DFT results

Si(110) surface with all other sites capped by H, band of the bend of SiH bonded to three Si (4 modes per cell) at the reacting site before the step Si2H5* → SiH* + SiH4(g) (at two bonded surface atoms (Si-Si2H5 and Si-H)), 1.3 nm² cell
functional: r2SCAN+rVV10
harmonic wavenumber of the band's lowest mode: 609 cm-1
harmonic wavenumber of the band's highest mode: 640 cm-1

otherwise H-covered 4H-SiC(11-20), band of the Si-H stretch of SiH3 bonded to C (mixed with the Si-H stretch of SiH bonded to three C; the lower in wavenumber of 2 such; 2 modes per cell) at the reacting site after the step SiH4(g) → SiH3* + H* (at two bonded surface atoms (bare Si and bare C)), 1.1 nm² cell
functional: r2SCAN+rVV10
remark: the product may have lower forms
harmonic wavenumber of the band's lowest mode: 2184 cm-1
harmonic wavenumber of the band's highest mode: 2194 cm-1

hydroxylated wz-ZnO(0001) with 5.6 OH per nm² in bridging positions, band of the umbrella of CH3 bonded to Si (3 modes per cell) at the reacting site after the step O-H* + SiMe3(NMe2) → O-SiMe3* + HNMe2, 1.1 nm² cell
functional: r2SCAN+rVV10
remark: such values missed their lab check in r2SCAN+rVV10; the slab has an unscreened polarization field; the product may have lower forms
harmonic wavenumber of the band's lowest mode: 1244 cm-1
harmonic wavenumber of the band's highest mode: 1261 cm-1
harmonic wavenumber (as seen by a field normal to the surface): 1258 cm-1
harmonic wavenumber (as seen by a field parallel to the surface): 1248 cm-1

NH2/NH-terminated β-Si3N4(0001) (6.0 NH2 nm⁻², 6.0 NH nm⁻²), band of the rock of NH2 bonded to Si (2 modes per cell) at the reacting site before the step N-H* + SiMe2(NMe2)2 → N-SiMe(NMe2)2* + CH4, 1.5 nm² cell
functional: r2SCAN+rVV10
remark: such values missed their lab check in r2SCAN+rVV10; less sure, as it couples to atoms that were held
harmonic wavenumber of the band's lowest mode: 876 cm-1
harmonic wavenumber of the band's highest mode: 897 cm-1
harmonic wavenumber (as seen by a field normal to the surface): 893 cm-1
harmonic wavenumber (as seen by a field parallel to the surface): 882 cm-1

α-cristobalite SiO2(101) with a single-silanol density of 4.9 nm⁻², band of the bend of CH bonded to two C (mixed with the rock of CH3 bonded to O; the 2nd highest in wavenumber of 7 such; 2 modes per cell) at the reacting site after the step O-H* + SiPh(OMe)3 → O-SiPh(OMe)2* + MeOH, 1.6 nm² cell
functional: r2SCAN+rVV10
remark: such values missed their lab check in r2SCAN+rVV10; the product may have lower forms
harmonic wavenumber of the band's lowest mode: 1184 cm-1
harmonic wavenumber of the band's highest mode: 1208 cm-1

hydroxylated α-Al2O3(0001) (15.3 bridging OH/nm²), band of the O-H stretch of weakly hydrogen-bonded OH bonded to two Al (3 modes per cell) at the reacting site after the step O-H* + MoCl5 → O-MoCl4* + HCl, 1.4 nm² cell
functional: r2SCAN+rVV10
remark: such values missed their lab check in r2SCAN+rVV10; the product may have lower forms
harmonic wavenumber of the band's lowest mode: 3708 cm-1
harmonic wavenumber of the band's highest mode: 3733 cm-1

OH-covered β-Ga2O3(010) with 5.8 terminal OH nm⁻² and 5.8 bridging OH nm⁻², band of the torsion of OH bonded to Ga (mixed with the skeletal bend at Ga bonded to four O; the lower in wavenumber of 2 such; 3 modes per cell), 1.4 nm² cell
functional: r2SCAN+rVV10
remark: such values missed their lab check in r2SCAN+rVV10; noisy force constants; less sure, as it couples to atoms that were held
harmonic wavenumber of the band's lowest mode: 411 cm-1
harmonic wavenumber of the band's highest mode: 441 cm-1

(2×1)-reconstructed Ge(100) surface with each dimer capped by one OH and one H and all OH on the same side of the row, band of the bend of OH bonded to Ge (4 modes per cell) at the reacting site before the step O-H* + HfCl4 → O-HfCl3* + HCl, 1.3 nm² cell
functional: r2SCAN+rVV10
harmonic wavenumber of the band's lowest mode: 925 cm-1
harmonic wavenumber of the band's highest mode: 955 cm-1

OH-covered monoclinic ZrO2(-111) (2.3 terminal OH nm⁻², 2.3 bridging OH nm⁻², 2.3 H2O nm⁻²), band of the O-H stretch of hydrogen-bonded OH2 bonded to Zr (3 modes per cell), 1.3 nm² cell
functional: r2SCAN+rVV10
remark: such values missed their lab check in r2SCAN+rVV10
harmonic wavenumber of the band's lowest mode: 2912 cm-1
harmonic wavenumber of the band's highest mode: 2923 cm-1

adsorbate-free monoclinic HfO2(-111), band of the antisymmetric deformation of CH3 bonded to N (the lower in wavenumber of 2 such; 2 modes per cell) at the reacting site after the step SiMe3(NMe2) → SiMe3* + NMe2*, 1.3 nm² cell
functional: r2SCAN+rVV10
remark: such values missed their lab check in r2SCAN+rVV10; the product may have lower forms
harmonic wavenumber of the band's lowest mode: 1457 cm-1
harmonic wavenumber of the band's highest mode: 1473 cm-1

GaN(0001) with NH2 and NH3 coadsorbed in a 3:1 ratio and occupying all top-layer Ga sites, band of the rock of NH2 bonded to Ga (mixed with the wag of NH2 bonded to Ga; the 2nd highest in wavenumber of 3 such; 4 modes per cell), 1.0 nm² cell
functional: r2SCAN+rVV10
remark: the slab has an unscreened polarization field
harmonic wavenumber of the band's lowest mode: 823 cm-1
harmonic wavenumber of the band's highest mode: 859 cm-1
harmonic wavenumber (as seen by a field normal to the surface): 845 cm-1
harmonic wavenumber (as seen by a field parallel to the surface): 823 cm-1